Computed values

* SrBiTaO₆ (strontium bismuth tantalum oxide) in #163, (101̄2) surface, terminated by 2 O over O: DFT (r2SCAN) energy of occupied surface states above the valence band maximum 0.40 eV, tensile surface stress τ averaged over in-plane directions 0.7 N/m
* AlCrTaO6 in P42nm, (110) surface, ending in 3 O over Al2Cr2Ta2O6, from the bulk band edges: DFT (r2SCAN) ionization potential (IP) 6.66 eV